crystal  system  method  remark  result
the reaction Si2H6* + Cl* → SiH3SiH2* + HCl* on Ru(0001) precovered with 5.9 Cl per nm²  1.02 nm² cell  harmonic transition-state theory on r²SCAN+rVV10//rev-vdW-DF2  the same calculation in rev-vdW-DF2 missed its lab check on clean surfaces' barriers; an adsorbate has partly split; it may split as it lands; the barrier may be too high, as the path starts above the reactants' lowest state; a lower path, on which other bonds change too, may exist; the barrier may be too low, as DFT didn't follow the whole path  log10 of the forward rate constant in s⁻¹ at 200 °C, per site at unit coverages -8.1; log10 of the forward rate constant in s⁻¹ at 300 °C, per site at unit coverages -4.4; log10 of the forward rate constant in s⁻¹ at 400 °C, per site at unit coverages -1.8
Si2H6* → 2 SiH3* on Br-precovered Mo(110) (3.6 Br/nm²)  1.12 nm² of surface per periodic cell  harmonic transition-state theory on rev-vdW-DF2  this method missed its lab check on clean surfaces' barriers; an adsorbate has partly split; it may split as it lands; the barrier may be far too high, as the path may not begin at the reactant's lowest pose; only an estimate, as no saddle converged  log₁₀ of the forward rate constant kf (s⁻¹) at 200 °C 8.4; log₁₀ of the forward rate constant kf (s⁻¹) at 300 °C 9.2; log₁₀ of the forward rate constant kf (s⁻¹) at 400 °C 9.7
the reaction Ir(CH2CHCH2)(CO)3* → Ir(CO)3* + CH2CHCH2* on Ir(100)  -  harmonic transition-state theory on optB88-vdW//rev-vdW-DF2  the same calculation in rev-vdW-DF2 missed its lab check on barriers; it probably has a faster way to split  log₁₀ of the forward rate constant kf (s⁻¹) at 200 °C 9.2; log₁₀ of the forward rate constant kf (s⁻¹) at 300 °C 10.0; log₁₀ of the forward rate constant kf (s⁻¹) at 400 °C 10.5; base-10 logarithm of the per-site reverse rate constant in s⁻¹ at 300 °C and unit coverages 5.0; base-10 logarithm of the reactive sticking coefficient at 300 °C 0.0
the reaction HCOOH* → HCOO* + H* on Rh(111) precovered with 1.3 (Cp) per nm²  1.57 nm² cell  harmonic transition-state theory on rev-vdW-DF2  this method missed its lab check on clean surfaces' barriers  log₁₀ of the forward rate constant kf (s⁻¹) at 200 °C 11.8; log₁₀ of the forward rate constant kf (s⁻¹) at 300 °C 12.0; log₁₀ of the forward rate constant kf (s⁻¹) at 400 °C 12.1; base-10 logarithm of the per-site reverse rate constant in s⁻¹ at 300 °C and unit coverages 5.1